When the reaction Al(CH3)2Cl* → Al(CH3)Cl* + CH3* on Ni(111) is calculated with rev-vdW-DF2 (remark: this method missed its lab check; a bond is so stretched that an adsorbate may be little more than its pieces; a pose with a barely broken bond is lower; it probably has a faster way to split; the top lies below the separated reactants or products), the activation energy from the adsorbed reactant is -0.03 eV. When *SiF4 → *SiF3 + *F over Ru(0001) is calculated with RPBE//rev-vdW-DF2 (remark: DFT didn't follow the whole path; the reactant is unbound in this method, so this means little), the activation energy from the adsorbed reactant is 1.01 eV. When the reaction star-C4* → CCC* + C* on Si-terminated tetragonal MoSi2(112) (star-C4: three bare carbon atoms around a fourth) is calculated with rev-vdW-DF2 (remark: this method missed its lab check; the surface itself rearranges), the activation energy from the adsorbed reactant is 0.96 eV. We ran RPBE//rev-vdW-DF2 on splitting of chemisorbed CH3 into adsorbed CH2 and a hydrogen adatom on Si-terminated CoSi2(111) and found that its activation energy from the adsorbed reactant is 0.85 eV. We ran RPBE//rev-vdW-DF2 on Al(C2H5)3I(ads) → Al(C2H5)3(ads) + I(ads) on Al-terminated θ-phase CuAl2(001) (remark: only an estimate, as no saddle converged) and found that its activation energy from the adsorbed reactant is 0.35 eV. We ran RPBE//rev-vdW-DF2 on cyclo[CCCCH(O)CHCH]_ad → CCHCHCH(O)CC_ad on the (321) surface of Mo (remark: the barrier may be too low, as DFT didn't follow the whole path) and found that its activation energy from the adsorbed reactant is 0.66 eV. When the reaction CH2C* → CH2* + C* on N/Ti-terminated TiN(100) is calculated with r2SCAN+rVV10//rev-vdW-DF2 (remark: the same calculation in rev-vdW-DF2 missed its lab check; the surface itself rearranges; only an estimate, as no saddle converged; the top lies below the separated reactants or products), the activation energy from the adsorbed reactant is 1.64 eV. We ran r2SCAN+rVV10//rev-vdW-DF2 on splitting of chemisorbed CH3CHCH2 into adsorbed CH3CCH2 and a hydrogen adatom on Al-terminated RuAl(100) (remark: the same calculation in rev-vdW-DF2 missed its lab check) and found that its activation energy from the adsorbed reactant is 0.89 eV and its ETS relative to the gas-phase reactant is 0.17 eV. When the CNC(CH2)NC* fragmentation step giving CH2CNC* + CN* on an Rh(111) slab is calculated with r2SCAN+rVV10//rev-vdW-DF2 (remark: the same calculation in rev-vdW-DF2 missed its lab check; the slab's lower magnetic state isn't used), the activation energy from the adsorbed reactant is 1.08 eV. We ran rev-vdW-DF2 on the reaction SiCl2I* → SiCl2* + I* on Si-terminated PtSi(011) (axes b < a < c) (remark: this method missed its lab check) and found that its activation energy from the adsorbed reactant is 0.13 eV. We ran r2SCAN+rVV10//rev-vdW-DF2 on the loss of one F atom from adsorbed Al(CH3)F2 to the Al/Ir-terminated IrAl(110) surface, leaving Al(CH3)F* and F* (remark: the same calculation in rev-vdW-DF2 missed its lab check) and found that its activation energy from the adsorbed reactant is 0.80 eV and its ETS relative to the gas-phase reactant is -1.51 eV. We ran r2SCAN+rVV10//rev-vdW-DF2 on the reaction Al(CH3)2(Cp)* → Al(CH3)(Cp)* + CH3* on Al/Rh-terminated RhAl(110) (remark: the same calculation in rev-vdW-DF2 missed its lab check) and found that its activation energy from the adsorbed reactant is 0.13 eV and its ETS relative to the gas-phase reactant is -2.69 eV.